Calculated properties

* GaInN<sub>2</sub> in R-3m, No. 166, ε<sub>biax</sub> = +1.6% in the (10-10) plane: DFT-PBEsol (remark: doubtful) ε<sub>∞</sub> (isotropic average) 10.12, n<sub>avg</sub> (long-wavelength limit, mean over directions) 3.180
* K2PBr5 in C2: r2SCAN+D3(BJ) ε<sub>∞</sub> (isotropic average) 2.906, n<sub>avg</sub> (long-wavelength limit, mean over directions) 1.705
* ZnBeSi<sub>2</sub>P<sub>4</sub> in I-4, No. 82: AK13 ε<sub>∞</sub> (isotropic average) 8.186, n<sub>avg</sub> (long-wavelength limit, mean over directions) 2.861
* BiInRb<sub>2</sub>I<sub>6</sub> in R-3, No. 148, ε<sub>biax</sub> = -2.4% in the (11-20) plane: DFT-PBEsol (remark: doubtful) ε<sub>∞</sub> (isotropic average) 7.486, n<sub>avg</sub> (long-wavelength limit, mean over directions) 2.736
* Zn<sub>4</sub>MgS<sub>3</sub>Te<sub>2</sub> in I-4m2, No. 119: DFT-PBEsol (remark: doubtful) ε<sub>∞</sub> (isotropic average) 6.834, κ<sub>l</sub>,avg (300 K) 5.180 W/(m K), phonon thermal conductivity perpendicular to the c-axis at 300 K 6.545 W/(m K), average κ<sub>L</sub> at 300 K (isotopically pure) 5.300 W/(m K), n<sub>avg</sub> (long-wavelength limit, mean over directions) 2.614
* NaBi2TaO6 in R3, +1.5% biaxial strain in the (10-10) plane: r2SCAN+D3(BJ)-ATM ε<sub>∞</sub> (isotropic average) 4.970, n<sub>avg</sub> (long-wavelength limit, mean over directions) 2.229
* TlRb<sub>3</sub>Cl<sub>4</sub> in I4/mmm, No. 139: r2SCAN+D3(BJ)-ATM ε<sub>∞</sub> (isotropic average) 2.683, n<sub>avg</sub> (long-wavelength limit, mean over directions) 1.638, optical birefringence (extraordinary minus ordinary) -0.023
* Au2AlBSe4 in I-4: DFT-r2SCAN (remark: doubtful) ε<sub>∞</sub> (isotropic average) 9.743, n<sub>avg</sub> (long-wavelength limit, mean over directions) 3.121
* Mg<sub>3</sub>CaTe<sub>4</sub> in P-43m, No. 215: DFT-PBEsol ε<sub>∞</sub> (isotropic average) 5.284, κ<sub>l</sub>,avg (300 K) 2.455 W/(m K), average κ<sub>L</sub> at 300 K (isotopically pure) 2.495 W/(m K), n<sub>avg</sub> (long-wavelength limit, mean over directions) 2.299, optical birefringence (extraordinary minus ordinary) 0.000
* CsKLiInCl6 in P3m1: DFT-r2SCAN ε<sub>∞</sub> (isotropic average) 2.671, n<sub>avg</sub> (long-wavelength limit, mean over directions) 1.634, optical birefringence (extraordinary minus ordinary) 0.007
* potassium trifluorostannate(II) in P2<sub>1</sub>/m, No. 11: EV93 ε<sub>∞</sub> (isotropic average) 2.585, n<sub>avg</sub> (long-wavelength limit, mean over directions) 1.608
* zinc germanate in Cmc2<sub>1</sub>, No. 36: DFT-r2SCAN ε<sub>∞</sub> (isotropic average) 4.375, n<sub>avg</sub> (long-wavelength limit, mean over directions) 2.092; vs lab value: Zn2GeO4 (hexagonal, R-3): refractive index = 1.802 (at 589 nm, along c)